When UTlCl4 (space group C2/c, No. 15) is calculated with r²SCAN+U, the mean electron effective mass is 0.33 m_e.